MnP-type tungsten phosphide in Pnma by DFT-PBEsol → resistivity anisotropy ρ_max/ρ_min 2.29, phonon contribution to the resistivity at T = 300 K along the best-conducting axis 25.33 micro-ohm cm, line resistivity at 8 nm linewidth and 300 K (square cross-section) 37.1 micro-ohm cm
CrB-type ThRu by DFT-PBEsol → resistivity anisotropy ρ_max/ρ_min 3.50, phonon contribution to the resistivity at T = 300 K along the best-conducting axis 17.26 micro-ohm cm, line resistivity at 8 nm linewidth and 300 K (square cross-section) 29.3 micro-ohm cm, Drude scattering time τ at 300 K 11.2 fs, ħω_p (PBEsol) 4.34 eV, resistivity due to phonon scattering at 77 K, calculated with Ziman's formula 4.71 micro-ohm cm
NbPt2 in Immm by DFT-PBEsol → resistivity anisotropy ρ_max/ρ_min 4.54, phonon contribution to the resistivity at T = 300 K along the best-conducting axis 6.58 micro-ohm cm, line resistivity at 8 nm linewidth and 300 K (square cross-section) 10.8 micro-ohm cm
YbZn2 in Imma by DFT-PBEsol → resistivity anisotropy ρ_max/ρ_min 1.98, phonon contribution to the resistivity at T = 300 K along the best-conducting axis 16.12 micro-ohm cm, line resistivity at 8 nm linewidth and 300 K (square cross-section) 25.6 micro-ohm cm, Drude scattering time τ at 300 K 13.9 fs, ħω_p (PBEsol) 3.99 eV, resistivity due to phonon scattering at 77 K, calculated with Ziman's formula 4.53 micro-ohm cm
pyrite-type copper disulfide by DFT-PBEsol → resistivity anisotropy ρ_max/ρ_min 1.00, phonon contribution to the resistivity at T = 300 K along the best-conducting axis 31.67 micro-ohm cm, line resistivity at 8 nm linewidth and 300 K (square cross-section) 41.6 micro-ohm cm, electron–phonon resistivity ρe-ph at 300 K times mass density 138.7 μΩ cm g/cm³
YAu4Si2 in Cmmm by DFT-PBEsol → resistivity anisotropy ρ_max/ρ_min 1.22, phonon contribution to the resistivity at T = 300 K along the best-conducting axis 16.04 micro-ohm cm, line resistivity at 8 nm linewidth and 300 K (square cross-section) 29.0 micro-ohm cm, Drude scattering time τ at 300 K 8.9 fs, ħω_p (PBEsol) 5.56 eV, resistivity due to phonon scattering at 77 K, calculated with Ziman's formula 3.64 micro-ohm cm
Na3Tl in I4/mmm by DFT-PBEsol → resistivity anisotropy ρ_max/ρ_min 1.47, phonon contribution to the resistivity at T = 300 K along the best-conducting axis 25.61 micro-ohm cm, line resistivity at 8 nm linewidth and 300 K (square cross-section) 37.9 micro-ohm cm, Drude scattering time τ at 300 K 8.4 fs, ħω_p (PBEsol) 4.49 eV, resistivity due to phonon scattering at 77 K, calculated with Ziman's formula 6.77 micro-ohm cm
La2Ir2I in P-6m2 by DFT-PBEsol → resistivity anisotropy ρ_max/ρ_min 4.96, phonon contribution to the resistivity at T = 300 K along the best-conducting axis 95.80 micro-ohm cm, line resistivity at 8 nm linewidth and 300 K (square cross-section) 118.6 micro-ohm cm